Simulation summary

Within r2SCAN, ZnIn2SiP4 (space group I-42m) is found to have a volume of 22.2 Å³ per atom.
Within r2SCAN, ScInGa2N4 (space group C2/m) is found to have a theoretical smallest direct gap of 2.414 eV.